Computed values

compound; space group; system; method; remark; result
a-Si3N4 with 4.3 NH2/nm² and 4.3 NH/nm²; -; "reaction N-H* + MoCp2H2 → N-MoH(C5H5)2* + H2 (MoCp2H2 = bis(cyclopentadienyl)dihydridomolybdenum) at a full inhibitor layer of acetylacetone (enol) (bound by Hacac + NH2* → C5H7O2* + NH3; 3.4 per nm²), less one molecule per cell,, 1.16 nm² periodic slab, gas held at 10 Pa"; transition-state theory on HSE06-D3(BJ)//r2SCAN+rVV10; "not checked against measurements; a spectator ligand has slipped on or left its metal; an unconfirmed saddle; its edge-sharing tetrahedra may be unusually reactive; one patch of a glass that a learned potential made; the slab has a lower form; with estimated vibrations"; log k (base 10, k in s⁻¹) for the surface reaction from the adsorbed state at 250 °C -21.3
one Hf atom on free-standing graphene with a six-atom hole (one ring) whose 6 rim atoms each carry one H; -; -; HSE06+rVV10 on r2SCAN+rVV10 geometries; the same calculation in r2SCAN+rVV10 missed its lab check; "ETS (through-sheet penetration, free atom = 0) -1.21 eV; energy at the through-sheet saddle point with respect to an adatom on the defect-free sheet 0.41 eV"
the gas-phase dissociation TiOF2 → TiF2 + O; -; -; PBE0-D3(BJ)//ωB97X-D3(BJ); not checked against measurements; bond dissociation energy at 0 K 6.48 eV
gaseous ZrF2Cl⁻; -; singlet, anion of: chlorodifluorozirconium; ωB97X-D3(BJ); -; ZPE 0.115 eV
clean (110) surface of GaP; -; "reaction Mg(C5H5)2(g) → MgC5H5* + C5H5* (dissociative adsorption; MgC5H5 goes to the Ga atom and C5H5 to the P atom) at two top atoms that surface each other across a trough (bare Ga and bare P), 1.25 nm² slab cell"; rev-vdW-DF2//r2SCAN+rVV10; not checked against measurements; "E_ads of the unreacted molecule (negative = bound) -0.95 eV; energy of reaction, from isolated reactants to product -0.15 eV"
isolated neutral Mo–Pt diatomic system; -; lowest state identified, spin-unrestricted SCF; scalar-relativistic r2SCAN; -; "⟨S^2⟩ at 1.4 Å separation 2.00; ⟨S^2⟩ at 1.5 Å separation 2.01; ⟨S^2⟩ at 1.6 Å separation 2.01; ⟨S^2⟩ at 1.8 Å separation 6.02; ⟨S^2⟩ at 2 Å separation 6.04; ⟨S^2⟩ at 2.2 Å separation 6.10"
the aqueous equilibrium [SnF2(H2O)] + F⁻ ⇌ [SnF3]⁻ + H2O; -; -; ωB97M-V/SMD//B3LYP-D4 with 12 explicit outer waters; "this method missed its lab check; the method's mean absolute error on like measurements is 1.8 log units"; "log K for binding at 25 °C 1.9; standard Gibbs free energy of reaction at 25 °C -10.6 kJ mol⁻¹"
Hf(NEtMe)4 adsorbed on bare Cu(111); -; molecular adsorption, coverage 0.67 nm⁻²; r2SCAN+rVV10; -; "net atoms-in-molecules (Bader) charge on the adsorbate 0.11 e; work function shift upon adsorption -1.34 eV"
reaction in water of the H2PO4⁻ anion with the silicon nitride model compound Si(NHSiH3)2F-NHSiH3 to break the Si–N bond; -; explicit solvation by 3 further H2O, 1 mol dm⁻³ etchant, by an associative mechanism; ωB97M-V/SMD//B3LYP-D4; this method missed its lab check; "G_rel of the reactant complex (RC) at 25 °C, with the infinitely separated reactants set to zero 19.1 kJ mol⁻¹; ΔG‡(TS1) vs. separated reactants (Si–O formation, 25 °C) 36.6 kJ mol⁻¹; Gibbs free energy at 25 °C of adduct intermediate Int1 referenced to the infinitely separated reactants 17.7 kJ mol⁻¹; G_rel of the 2nd TS (H transfer, 25 °C, reference: reactants at infinite separation) 33.4 kJ mol⁻¹; Gibbs energy ΔG of the 2nd intermediate (addition complex) relative to the infinitely separated reactants at 25 °C -0.2 kJ mol⁻¹; TS3 free energy vs. free reactants (Si-N bond rupture, 25 °C) 0.6 kJ mol⁻¹"
2H-moly disulfide; P6_3/mmc, #194; interstitial chromium atom (Cr_{i}); DD-RSH-CAM; "a lower state may be missing; this method missed its lab check on levels"; "zero-phonon transition energy for electron capture by the q = +2 defect 0.97 eV; lattice reorganization energy λ (e⁻ capture, initial q = +2) 0.05 eV; luminescence peak if a centre of charge +2 captures an electron radiatively 0.92 eV; emission bandwidth at 300 K for electron capture by a center of charge +2 0.12 eV"
gas-phase abstraction Ru(C2H5)Cp(CO)2 + NH2 → Ru(C2H4)Cp(CO)2 + NH3; -; -; transition-state theory with Eckart tunneling on PW6B95-D3(BJ)//ωB97X-D3(BJ); not checked against measurements; "base-10 logarithm of the limiting high-pressure rate constant k∞ in cm³ molecule⁻¹ s⁻¹ at 100 °C -14.8; base-10 logarithm of the limiting high-pressure rate constant k∞ in cm³ molecule⁻¹ s⁻¹ at 200 °C -14.6; base-10 logarithm of the limiting high-pressure rate constant k∞ in cm³ molecule⁻¹ s⁻¹ at 300 °C -14.4; base-10 logarithm of the limiting high-pressure rate constant k∞ in cm³ molecule⁻¹ s⁻¹ at 400 °C -14.2"
tetragonal dititanium nitride (Ti2N); P4_2/mnm, #136; interstitial cobalt atom (Co_{i}); r2SCAN; not checked against measurements; E_sol(Co) vs. bulk Co 3.02 eV